Calculated properties

Within r2SCAN, the point defect Ti_Sc in CsScS2 (R-3m) (1 out of 7) is found to have a M_tot per cell of 1 μ_B and a maximum local spin moment of 0.841 μ_B.